Computed values

tetragonal LaNiPdSbAs in No. 129; r²SCAN; magnitude of e²qQ/h at the Ni site: 2.03 MHz; max. NQR freq. (Ni): 1.02 MHz; V$_{zz}$ at the Sb nucleus: 3.00 ×10²¹ V/m²; Sb-site field-gradient asymmetry parameter: 0.00; magnitude of e²qQ/h at the Sb site: 39.4 MHz; max. NQR freq. (Sb): 11.8 MHz
monoclinic La$_5$Ag$_5$Zn$_2$ in No. 12; r²SCAN; per-atom electron population of the occupied Zn(3d) states: 9.9; occupied Zn 3d band center relative to the Fermi level: -7.49 eV
Ca3Zn4Ge4 in Immm; r²SCAN; single-crystal elastic constant C44: 52.3 GPa; single-crystal elastic constant C55: 35.4 GPa; single-crystal elastic constant C66: 29.7 GPa
CaPt2Ge in Cmcm; r²SCAN; magnitude of e²qQ/h at the Ge site: 18.5 MHz; max. NQR freq. (Ge): 3.05 MHz